When a surface Al atom (bonded to 5 O; 0.7 Å below the adsorbate-free surface's top heavy atom) beside reacted AlEt3 (split into C2H5Al (on O) and 2 × C2H5 (on Al)) on pristine α-Al₂O₃(0001) (0.73 nm⁻² coverage) is calculated with r²SCAN ΔSCF on r²SCAN+rVV10 geometries (remark: its lab check passed, but had no case like this; other products may be lower), the core-level Al 2p3/2 binding-energy shift (relative to the substrate's own line) is -0.02 eV, the initial-state part of the Al 2p3/2 shift (relative to the substrate's own line) is -0.18 eV and the final-state (screening) part of the Al 2p3/2 shift (relative to the substrate's own line) is 0.16 eV.
We ran r²SCAN ΔSCF on r²SCAN+rVV10 geometries on a surface Al atom (bonded to 6 Ru and 4 Al, and to Al of the adsorbate; 0.1 Å below the adsorbate-free surface's top heavy atom) beside intact adsorbed AlEt3 on RuAl(110) (clean surface) (1.00 nm⁻² coverage) (remark: its lab check passed, but had no case like this) and found that its core-level Al 2p3/2 binding-energy shift (relative to the substrate's own line) is 0.11 eV, its initial-state part of the Al 2p3/2 shift (relative to the substrate's own line) is 0.27 eV and its final-state (screening) part of the Al 2p3/2 shift (relative to the substrate's own line) is -0.16 eV.
We ran r²SCAN ΔSCF on r²SCAN+rVV10 geometries on a surface Al atom (bonded to 6 Ni and 4 Al, and to Cl of the adsorbate; 0.1 Å above the adsorbate-free surface's top heavy atom; one of 2 alike) beside reacted SiCl4 (split into Cl3Si (on Al and Ni) and Cl (on Al and Ni)) on NiAl(110) (clean surface) (1.08 nm⁻² coverage) (remark: its lab check passed, but had no case like this; other products may be lower) and found that its core-level Al 2p3/2 binding-energy shift (relative to the substrate's own line) is 0.40 eV, its initial-state part of the Al 2p3/2 shift (relative to the substrate's own line) is 0.60 eV and its final-state (screening) part of the Al 2p3/2 shift (relative to the substrate's own line) is -0.20 eV.